Calculations on Re diffusion via vacancies in Ni2Al3 (#164) (substitutional on the Ni site, paired with V_Ni) with PBEsol on r2SCAN geometries (remark: not checked against measurements) yield an impurity–vacancy binding energy (positive if attractive) of 0.38 eV. With HISS, we obtain for a Zr dopant on a Si site paired with a Zr dopant on a Si site in low quartz (silica) (total spin moment of 0 μB in the 0 charge state and 1 μB in the -1 charge state, with a metastable structure in the 0 charge state) (remark: the same atoms are lower as another defect; the pair isn't bound at some charges; such values missed their lab check) a PL band width W(0 K) for hole capture by the -1 state of 0.65 eV.